Within DFT (r2SCAN), Cd6ZnS2Se5 in R3m ((0001) in-plane biaxial strain of -3.6%, no out-of-plane cell relaxation) is found to have an average distance from each atom to its closest neighbor of 2.508 Å, a shortest Se–X distance (X in the first shell) of 2.403 Å and a distance from selenium to the furthest atom in its first coordination sphere of 2.594 Å. PbCdF4 in C2/m (at the lattice parameters of PbCuF4) was studied in DFT (r2SCAN), where its average distance from each atom to its closest neighbor equals 2.252 Å and its mean Cd-site bond distance (CN = 4) equals 2.209 Å.